| compound | case | theory | remark | result |
|---|---|---|---|---|
| fluorine interstitial (F_i) in low-density amorphous InGaZnO$_{4}$, density 5.24 g/cc | at a site where it rests at charge -1 as a fluoride ion, with F bonded to Ga at 1.96 Å, In at 2.38 Å, In at 2.54 Å, Fermi level at the conduction band minimum, against ½F2 | HSE06 | a learned potential made the glass; not checked against measurements; one site in one model | energy of formation for charge state -1 -3.19 eV |
| near-interface O vacancy in SiO$_{2}$/Si$_{3}$N$_{4}$ | 5.1 Å into the amorphous SiO2 from interface 1, at a site bonded to 2 Si, Fermi level at the VBM of amorphous Si3N4, against O2 molecules | HISS | one site in one model; includes a wider rearrangement of the stack; not checked against measurements | formation energy for a defect charge of +1 4.35 eV |
| substitutional N on the O site in amorphous In-Ga-O (In:Ga = 1:1) | mean over sites, Fermi level at the conduction band minimum, against ½N2 and ½O2 | r²SCAN | a learned potential made the glass; not checked against measurements, and a related check on crystals missed | energy of formation for charge state +1 5.20 eV; energy of formation for charge state -1 4.04 eV |
| Se vacancy near the interface of amorphous HfO2 on monolayer WSe2 | 1.6 Å into the monolayer WSe2 from interface 1, at a site bonded to 3 W, Fermi level at the VBM of monolayer WSe2, against trigonal Se | HSE06+D3(BJ) | one site in one model; not checked against measurements | formation energy for a defect charge of 0 3.78 eV; formation energy for a defect charge of -1 4.91 eV; formation energy for a defect charge of -2 6.57 eV |
| one Cl atom replacing one O atom in amorphous In-Ga-Zn oxide (In:Ga:Zn atomic ratio 1:4:1) | at an O site originally bonded to Ga at 1.83 Å, Ga at 1.87 Å, In at 2.25 Å, Fermi level at the conduction band minimum, against ½Cl2 and ½O2 | HSE06 | a learned potential made the glass; not checked against measurements; one site in one model | energy of formation for charge state +1 2.08 eV; energy of formation for charge state -1 3.16 eV |
| Ti(HCl)(NH$_{2}$) on N/Ti-terminated TiN(100) | - | RPBE//rev-vdW-DF2 | the same calculation in rev-vdW-DF2 missed its lab check; some starts fell apart, so it may be short-lived | ΔE$_{form}$ (ref. Ti(s), HCl(g), NH$_{3}$(g), H$_{2}$(g)) 0.78 eV |
| SiHOCH$_{3}$ adsorbed on the Si-terminated NbSi$_{2}$(10$\bar{1}$2) surface | - | r2SCAN+rVV10//rev-vdW-DF2 | the same calculation in rev-vdW-DF2 missed its lab check; the surface itself rearranges | formation energy referenced to gas-phase CH$_{4}$, H$_{2}$O, SiH$_{4}$ and H$_{2}$ -0.52 eV |
| O_i defect in amorphous In-Ga-Zn oxide, cation ratio In:Ga:Zn = 2:1:1 | at a site where it rests at charge 0 as a peroxide ion, with O bonded to Ga at 2.01 Å, In at 2.18 Å, and O bonded to In at 2.20 Å, In at 2.21 Å, In at 2.60 Å, Fermi level at the conduction band minimum, against ½O2 | DD-PBE0 | a learned potential made the glass; not checked against measurements, and a related check on crystals missed; one site in one model | energy of formation for charge state 0 0.96 eV; energy of formation for charge state -2 -1.02 eV |
| F_i defect in amorphous In-Ga-Zn oxide, cation ratio In:Ga:Zn = 4:2:3 | at a site where it rests at charge -1 as a fluoride ion, with F bonded to In at 2.09 Å, In at 2.09 Å, Fermi level at the conduction band minimum, against ½F2 | HSE06 | a learned potential made the glass; not checked against measurements; one site in one model; includes a lasting rearrangement of the glass | energy of formation for charge state -1 -3.99 eV |
| substitutional N on the O site in amorphous In-Zn-O (In:Zn = 1:1) | at an O site originally bonded to Zn at 1.93 Å, In at 2.11 Å, In at 2.13 Å, In at 2.62 Å, Fermi level at the conduction band minimum, against ½N2 and ½O2 | r²SCAN | a learned potential made the glass; not checked against measurements, and a related check on crystals missed; a single hole may be bound too weakly; one site in one model | energy of formation for charge state 0 4.58 eV |
| MoHCp adsorbed on Mo/Si-terminated tetragonal MoSi2(110) | - | rev-vdW-DF2 | this method missed its lab check | formation energy w.r.t. Mo(s) + CH$_{4}$(g) + H$_{2}$(g) 3.96 eV |
| CCCCC on Al/Sc-terminated Al$_{3}$Sc(111) | - | rev-vdW-DF2 | this method missed its lab check | E$_{form}$ using CH$_{4}$ gas and H$_{2}$ gas as references 8.39 eV |
| CCHC(C)CHCHCC adsorbed on the Ru(0001) surface precovered with 3.9 × 10^14 O atoms/cm² | 1.02 nm² cell | RPBE//rev-vdW-DF2 | the same calculation in rev-vdW-DF2 missed its lab check on clean surfaces; the layer rearranges into a higher form than its reference, and a lower one may exist | E$_{form}$ using CH$_{4}$ gas and H$_{2}$ gas as references 12.28 eV; change in adsorption energy relative to the clean surface (positive = weaker binding) 1.17 eV |
| interstitial N$_{2}$ molecule in amorphous In-Ga-Zn oxide (In:Ga:Zn = 4:1:1) | mean over sites beside voids, Fermi level at the conduction band minimum, against N2 gas | r²SCAN | a learned potential made the glass; not checked against measurements; without dispersion | energy of formation for charge state 0 1.00 eV |
| substitutional Si on the C site near the SiO$_{2}$/4H-SiC(1$\bar{1}$00) interface | 0.2 Å into the amorphous SiO2 from interface 1, at a site bonded to 1 O + 3 Si, Fermi level at the VBM of 4H-SiC, against Si and graphite | HISS | one site in one model; not checked against measurements | formation energy for a defect charge of +1 -0.16 eV; formation energy for a defect charge of 0 0.53 eV; formation energy for a defect charge of -1 4.71 eV; formation energy for a defect charge of -2 9.32 eV |
| Mo(CH$_{3}$C(CH$_{2}$)(CH$_{3}$)N) on the Si-terminated Mo$_{5}$Si$_{3}$(110) surface | - | optB88-vdW//rev-vdW-DF2 | the same calculation in rev-vdW-DF2 missed its lab check | ΔE$_{form}$ (ref. Mo(s), CH$_{4}$(g), NH$_{3}$(g), H$_{2}$(g)) 3.15 eV |